DFT results

crystal; space group; method; V/N [Å³ per atom]
Pt2Ge; Fm-3m, #225; r2SCAN; 16.5